Simulation summary

hafnon (HfSiO4), biaxially strained by +1% in the (001) plane | hybrid DFT (HSE06) | calculated energy band gap: 7.15 eV [measured: unstrained HfSiO4 (amorphous): band gap 6.0 eV]
Mg2ScBiO6 (R3) | WC | me*: 0.50 m_0
NbHf2TiO8 (Cm) | DFT (r2SCAN) | average volume per atom: 13.1 Å^3/atom
Co2Ti3ZrSi2 (Pm) | DFT (r2SCAN) | calculated density: 5.647 g/cm3 | average nearest-neighbor distance ⟨dNN⟩: 2.462 Å | lattice parameter a: 5.114 Å | lattice constant b: 3.643 Å | c lattice constant: 6.457 Å | β angle of the conventional unit cell: 91.90 degrees
Hg3ZrSe2Br6 (P21/c) | hybrid DFT (HSE06) | calculated energy band gap: 3.09 eV
Ti2VSe6 (C2/m), on the lattice of Mo2VSe6 | optB88-vdW (remark: doubtful: a missing or small moment may come from starting with too little spin, or none) | average DOS within approximately ±0.2 eV of the Fermi level: 0.618 states/eV per atom
GaAl4P2As3 (I-4m2) | PBEsol+D3(BJ) | hole effective mass mh* harmonically averaged over directions: 0.250 m_0
CoFeTaTi (F-43m), biaxially strained by -1% in the (001) plane | DFT (r2SCAN) | average volume per atom: 13.7 Å^3/atom
Co6TaHfSc4 (I4/mmm) | DFT (r2SCAN) | E_form: -0.35 eV/atom
Ge-III, biaxially strained by +1% in the (001) plane | DFT-PBEsol | calculated lowest direct bandgap: 0.255 eV
Mo2Mn (I4/mmm) | TPSS (remark: not the ground state) | magnetization M: 0.57 μB/atom
C34H54Te2 (P-1) | HSE06+D3 | calculated lowest direct bandgap: 2.981 eV | hole effective mass mh* harmonically averaged over directions: 1.739 m_0